First-principles data

Mg2MnTi3O8 (R3m) by r2SCAN meta-GGA → formation energy -3.0 eV atom⁻¹
orthorhombic Y₇In₃N₂ (Cmmm) by r2SCAN meta-GGA → shear modulus μ 52 GPa, modulus of elasticity in tension 128 GPa
2H-tin(IV) sulfide by HSE06, on the structure from r2SCAN+rVV10 → ε_∞ (HSE06) 6.45; vs lab value: electronic permittivity 5.7 (along c, infrared reflectivity)
Ag3Sn2Si3P6 (I-43m), (321) surface by r2SCAN+rVV10 (remark: may be polar) → γ_surf 1.1 J/m^2
tetragonal zinc silicon diarsenide (P4̄m2) by HSE06 hybrid DFT → theoretical E_g (direct) 0.92 eV, theoretical energy gap including spin-orbit interaction 0.72 eV, ρ_calc 4.67 g/cc, signed distance to the hull of all other phases (positive above) 49 meV atom⁻¹; vs lab value: ZnSiAs2 (chalcopyrite, I-42d): smallest direct gap 2.13 eV (300 K, A transition, pseudodirect material), band gap 1.7 eV (300 K, direct), density 4.69 g/cm³ (pycnometric)
LaY(BO3)2 (P21/c) by r2SCAN meta-GGA → ρ_calc 4.90 g/cc, signed distance to the hull of all other phases (positive above) 35 meV atom⁻¹, cohesive energy 7.07 eV atom⁻¹
monoclinic Zn₃SeS₂ (Cc) by r2SCAN meta-GGA → incompressibility 74 GPa
AgAlP2S6 (P-31c) by HSE06+D3 → V/N 19 Å³/atom
Co2Ni3As2 (Ibam) by r2SCAN meta-GGA → theoretical band gap 0.0 eV
hexagonal LaY₂Sc₃O₉ (P6₃cm), temperature: 300 by Boltzmann equation in PET-MAD, on a structure that the potential relaxed and DFT didn't → mean LTC at 300 K (phonon Boltzmann equation, machine-learned force field) 7.65 W/m·K, BTE-calculated κ_latt in the direction of easiest heat flow at 300 K (ML interatomic potential) 8.28 W/m·K, Boltzmann-transport lattice thermal conductivity κ_l along the poorest-conducting direction at 300 K from a machine-learned force field 7.34 W/m·K, κ_ph anisotropy ratio (max/min, 300 K, MLFF + BTE) 1.13, mean phonon thermal conductivity κ_ph at 300 K for isotopically pure material (Boltzmann transport, machine-learned force field) 7.69 W/m·K, mode-averaged relative phonon linewidth ⟨Γ/ω⟩ (MLFF + BTE, 300 K) 2.23 %
orthorhombic Sm₃IrO₇ (P2₁2₁2₁), temperature: 300 by Boltzmann equation in r2SCAN (remark: without scattering by spins) → average κ_L (r2SCAN, 300 K) 2.41 W/m·K, lowest principal lattice thermal conductivity at 300 K from the phonon Boltzmann equation with r2SCAN force constants 1.73 W/m·K, ratio of κ_L in the most conductive direction to that in the least conductive at 300 K (Boltzmann transport, r²SCAN) 1.67
tetragonal Hf₃ZrO₈ (P4̄2m) by DFT (PBEsol) → incompressibility 198 GPa
orthorhombic CsSn₃BiSb₂ (Pnma), temperature: 900, bands: hse06, carriers: electrons, doping: 19 by r2SCAN's bands fitted to HSE06's (with spin-orbit coupling) → band gap used in the calculation (HSE06 with spin-orbit coupling) 0.69 eV
tetragonal BaBi₃O₄SeBr (P4/nmm) by r2SCAN with the gap of HSE06, with independent particles → thin-film extinction coefficient (k) at λ = 248 nm 1.56, Re(ñ) of the film at 248 nm 3.03
Ca2Mg2Cu6Zn9 (R-3m), (10-10) surface by r2SCAN meta-GGA → E_vac − E_F 3.9 eV
triclinic BaSn₂F₆·H₂O (P1̄) by DD-r2SCANH with spin-orbit coupling → DD-r2SCANH minimum direct gap minus fundamental gap 0.00 eV
tetragonal LaIn₁₄As (P4/mmm), wavelength: 532, thickness: 10 by r2SCAN+rVV10 → b* (yellowness/blueness) 1, chroma C* 1, solar absorptance α_s (flat surface) 12 %, luminous transmittance in daylight (10 nm film) 15 %, width of the hyperbolic energy window 0.00 eV, reflectance difference between polarizations at 532 nm 1 points
cubic zinc rhodate (Fd3̄m), temperature: 300 by Boltzmann equation in PET-MAD, on a structure that the potential relaxed and DFT didn't → relative coherence contribution to the lattice thermal conductivity at 300 K (BTE, machine-learned potential) 1.06 %, fractional four-phonon scattering rate Γ_4/Γ_tot of heat-carrying phonons at 300 K from the Boltzmann transport equation (BTE) using an ML interatomic potential 7.6 %, phonon mean-free-path at a normalised accumulated thermal conductivity of 0.5 at 300 K (Peierls–Boltzmann equation, ML interatomic potential) 144.5 nm, phonon thermal conductivity along a at 300 K from the BTE with MLIP force constants 45.32 W/m·K, lattice contribution to the thermal conductivity along b at 300 K (Boltzmann transport, ML interatomic potential) 45.32 W/m·K, c-axis phonon thermal conductivity κ_ph at T = 300 K (Boltzmann transport equation, MLFF) 45.32 W/m·K
hexagonal LiPt₂Sn₃ (P6₃/mmc) by Meep, on r2SCAN → dense L/S contrast of the mask 92.9 %, mask-induced best-focus difference between two pitches 10.4 nm
RbPd2S3 (R-3m) by r2SCAN+rVV10 → V/N 23 Å³/atom
TiAuIn (F-43m) by r2SCAN meta-GGA → incompressibility 118 GPa
MgPdO3 (R3c) by Meep, on r2SCAN with the gap of HSE06 → polarization extinction ratio (PER) of the wire grid at 193 nm 6.9 dB, wire-grid transmission for the passed polarisation at 193 nm 23 %
Bi2O3 (Fd-3m) by r2SCAN meta-GGA → ρ_calc 8.54 g/cc, signed distance to the hull of all other phases (positive above) 36 meV atom⁻¹, cohesive energy 3.86 eV atom⁻¹; vs lab value: Bi2O3 (P21/c): cohesive energy 3.61 eV per atom (heats of formation); Bi2O3 (bismite, P21/c): density 9.37 g/cm³
rhombohedral Cu₃Zn₂S₅ (R3m) by r2SCAN meta-GGA → smallest eigenvalue of the plasma frequency tensor 0.90 eV, ω_p,mid/ω_p,max (principal values) 1, solar absorptance α_s (flat surface) 46 %, luminous transmittance in daylight (200 nm film) 19 %, quasi-static Q_LSPR (−ε_1/ε_2) at 555 nm 0.00, reflectance at 555 nm 3 %
monoclinic Pb₄MgSe₅ (C2/m), temperature: 600, bands: hse06, doping: 19 by r2SCAN's bands fitted to HSE06's (with spin-orbit coupling) → signed HSE06+SOC energy gap of the underlying bands (negative = overlap) 0.54 eV
monoclinic BaSrBiInO₆ (P2₁) by r2SCAN meta-GGA → incompressibility 131 GPa
Mg3TeO6 (R-3) by G0W0 with the Bethe-Salpeter equation (from r2SCAN) (remark: estimated for the indirect exciton, with the direct one at 5.69 eV) → theoretical G0W0+BSE optical gap 5.44 eV
hexagonal Li₆BeO₄ (P6₃mc) by a learned potential, on a structure that the potential relaxed and DFT didn't → MLIP-relaxed volume (no DFT relaxation) 7.51 Å³/atom, energy of formation ΔE_f from a machine-learned interatomic potential at the geometry optimized with that potential rather than DFT -2.269 eV atom⁻¹, ML-potential decomposition energy (negative if stable, structure relaxed by the potential and not by DFT) 16 meV atom⁻¹
CuSn2Bi3 (Imm2) by r2SCAN+rVV10 → shear modulus μ 15 GPa, modulus of elasticity in tension 40 GPa
half-Heusler HfCoAs by r2SCAN meta-GGA → V/N 16 Å³/atom
cubic Ir₂As(110) surface (Fm3̄m) by r2SCAN meta-GGA → E_vac − E_F 4.9 eV
tetragonal Ba₂SnSbO₆ (P4/mmm) by r2SCAN+rVV10 → formation energy -2.4 eV atom⁻¹